{"compound": "InI", "space_group": "Cmcm", "method": "r²SCAN", "computed band gap Eg [eV]": 1.52}